r²SCAN on r²SCAN+rVV10 geometries predicts that a Ti atom (in C9H21O3Ti; bonded to 3 O, and to O of the surface) of the adsorbed product of the step O-H* + Ti(OiPr)4 → O-Ti(OiPr)3* + iPrOH on wurtzite ZnO(10-10) hydroxylated to 3.0 terminal and 3.0 bridging OH plus 3.0 adsorbed H2O per nm² (areal coverage of 0.75 per square nanometer) (remark: the product may have lower forms) has a ground-state Bader charge of Ti of 2.19 e.
DFT (r2SCAN) predicts that Ti hopping between interstitial positions in RhSi (Pnma) (cell setting with b < a < c) has a QTAIM charge of Ti in the ground-state configuration of 1.49 e, a μ(Ti) in the lowest-energy state of 0 Bohr magnetons, a relaxation volume in the lowest-energy state of 19.8 Å^3, a minimum Ti-Rh distance in the ground state of 2.27 Å and a minimum Ti-Si distance in the ground state of 2.52 Å.
DFT (r2SCAN) predicts that a Ti atom (bonded to 4 O at 1.82 to 2.06 Å and 1 N at 1.95 Å; bonded to the added O; 1.9 Å into the amorphous Ta2O5 from the electrode's outer plane) at interstitial O (1.8 Å into the amorphous Ta2O5 from the electrode's outer plane) in a stack of amorphous Ta2O5 between TiN(001) electrodes with 5.2 more O per nm² (remark: one small model of the interface; includes a wider rearrangement of the stack; atoms move off their sites) has a ground-state Bader charge of Ti of 2.25 e and an electron gain on the core-hole atom in bands within about 1 eV of the Fermi level of 0.93.
r²SCAN on r²SCAN+rVV10 geometries gives a surface Ti atom (bonded to 5 N and H, and to Si of the adsorbate; 0.1 Å below the adsorbate-free surface's top heavy atom) beside the adsorbed product of the step Si2H6 → SiH3* + SiH3* on bare, unpassivated (100) TiN (areal coverage of 0.86 per square nanometer) (remark: the product may have lower forms) a ground-state Bader charge of Ti of 1.82 e and a final-state Bader charge of Ti, including the core-hole charge of 1.44 e.